Simulation summary

| compound | symmetry | case | method | result |
|---|---|---|---|---|
| orthorhombic Al4Cu2Ni | Cmmm, no. 65 | on the lattice of IrCu2Al4 | PBEsol | density of states within about 0.2 eV of the Fermi level 0.203 states/eV per atom; shear modulus (Hill average) 67.78 GPa; Young's modulus (Hill average) 167.5 GPa; Poisson's ratio (Hill average) 0.235; longitudinal speed of sound in a polycrystal 6.332 km/s; transverse speed of sound in a polycrystal 3.725 km/s |
| monoclinic Ti2CoTe4 | C2/m, no. 12 | - | r2SCAN | density of states within about 0.2 eV of the Fermi level 0.744 states/eV per atom |